Crystal & System & Method & Remark & Result \\
\hline
atomic C adsorbed on Rh(211) precovered with 19.7 O per nm² & 1.07 nm² cell & rev-vdW-DF2 & this method missed its lab check on clean surfaces; the surface itself rearranges; the layer rearranges into a higher form than its reference, and a lower one may exist; an adsorbed state may be short-lived; may include a further rebuilding of the surface & energy of formation from CH$_4$(g) and H$_2$(g) 2.54 eV; E$_{ads}$ − E$_{ads}$(clean surface), positive if weaker 1.61 eV \\
interstitial Cl in amorphous In-Ga-Zn oxide (In:Ga:Zn = 4:1:1) & at a site where it rests at charge -1 as a chloride ion, with Cl bonded to Zn at 2.53 Å, In at 2.68 Å, In at 2.71 Å, In at 2.93 Å, Fermi level at the conduction band minimum, against ½Cl2 & HSE06 & a learned potential made the glass; not checked against measurements; one site in one model & charged-state formation energy (q = -1) -0.83 eV \\
CHOH adsorbed on Al/Ni-terminated NiAl(110) & - & optB88-vdW//rev-vdW-DF2 & the same calculation in rev-vdW-DF2 missed its lab check & formation energy taking CH$_4$(g), H$_2$O(g) and H$_2$(g) as reference states 1.85 eV \\
Ti(CH3)2(NH3)Cp2 adsorbed on N/Ti-terminated TiN(100) & - & optB88-vdW//rev-vdW-DF2 & the same calculation in rev-vdW-DF2 missed its lab check & formation energy relative to Ti(s), CH$_4$(g), NH$_3$(g) and H$_2$(g) 10.09 eV \\